Simulation summary

AlCdRh$_4$Sc$_2$ (space group P4/mmm) | rSCAN | density of states within about 0.2 eV of the Fermi energy 0.311 states/eV per atom
Gd$_3$OZn (space group R$\bar{3}$m) | SevenNet-0 (machine-learned potential) | formation enthalpy -1.30 eV/atom
F$_6$NO$_2$Pt (space group Cmmm), +0.8% uniaxial strain along [010] | HSE06+D3(BJ) | magnetic moment per atom 0.10 μ_B/atom
CNb$_2$Pb (space group P6$_3$/mmc) | PET-OMAD-S (machine-learned potential) | min. optical phonon freq. at Γ (imag. as negative) 44.40 cm⁻¹